Simulation summary

NbMo<sub>3</sub>Se<sub>6</sub>Te<sub>2</sub> in P3m1, no. 156, biaxial ε<sub>∥</sub> = +1.6%, (0001) plane; rev-vdW-DF2; strain energy per atom: 6.122 meV per atom; avg. in-plane stress (+ = tension): 2.827 GPa